Calculated properties

According to BEEF-vdW on rev-vdW-DF2 geometries, an ordered monolayer of the amine C8H19N (R-NH2 → RNH2*, R = octyl) on bare Ni(111) (5.5 molecules per nm², 2 per cell) (remark: this kind of calculation missed its lab check; such changes were mostly too negative; not every molecule is bonded to the surface) has a change in work function on coating of -2.10 eV. According to BEEF-vdW on rev-vdW-DF2 geometries, an ordered monolayer of the thiol C2H6S (R-SH → RS* + ½ H2, R = ethyl) on clean (110) facet of RuAl (3.19 molecules per nm², 2 per cell) (remark: this kind of calculation missed its lab check; r2SCAN+rVV10's magnetism here may be an artefact; such changes were mostly too negative) has a change in work function on coating of -0.95 eV. At the r2SCAN+rVV10 on rev-vdW-DF2 geometries level, an ordered monolayer of the phosphonic acid C8H19O3P (R-PO(OH)2 → RPO3H* + ½ H2, R = octyl) on clean (100) facet of TiC (4.29 molecules per nm², 2 per cell) (remark: this kind of calculation missed its lab check; such changes were mostly too negative) shows a change in work function on coating of -0.16 eV. At the optB88-vdW on rev-vdW-DF2 geometries level, an ordered monolayer of the alcohol C8H18O (R-OH → RO* + ½ H2, R = octyl) on adsorbate-free Pt(111) surface (3.75 molecules per nm², 1 per cell) (remark: this kind of calculation missed its lab check; such changes were mostly too negative; noisy by about 0.05 eV) shows a change in work function on coating of -1.05 eV. At the optB88-vdW on rev-vdW-DF2 geometries level, an ordered monolayer of the carboxylic acid C11H5F17O2 (R-COOH → RCOO* + ½ H2, R = 1H,1H,2H,2H-perfluorodecyl) on adsorbate-free Co(0001) surface (3.17 molecules per nm², 1 per cell) (remark: this kind of calculation missed its lab check; such changes were mostly too negative; noisy by about 0.05 eV) shows a change in work function on coating of 0.54 eV. At the r2SCAN+rVV10 on rev-vdW-DF2 geometries level, an ordered monolayer of the phosphonic acid C2H7O3P (R-PO(OH)2 → RPO3H* + ½ H2, R = ethyl) on adsorbate-free Cu(100) surface (4.51 molecules per nm², 2 per cell) (remark: this kind of calculation missed its lab check; such changes were mostly too negative) shows a change in work function on coating of -0.99 eV. At the rev-vdW-DF2 level, an ordered monolayer of the carboxylic acid C11H5F17O2 (R-COOH → RCOO* + ½ H2, R = 1H,1H,2H,2H-perfluorodecyl) on clean (110) facet of NiAl (2.47 molecules per nm², 2 per cell) (remark: this kind of calculation missed its lab check; such changes were mostly too negative) shows a change in work function on coating of -0.26 eV. At the BEEF-vdW on rev-vdW-DF2 geometries level, an ordered monolayer of the thiol C6HF5S (R-SH → RS* + ½ H2, R = pentafluorophenyl) on adsorbate-free Al(111) surface (2.9 molecules per nm², 1 per cell) (remark: this kind of calculation missed its lab check; such changes were mostly too negative; a thicker slab binds a little more weakly) shows a change in work function on coating of 0.73 eV.